Task: estimate the DFT-r2SCAN result for SbO₂F [Pnna, #52].
Answer: formation energy -1.6 eV per atom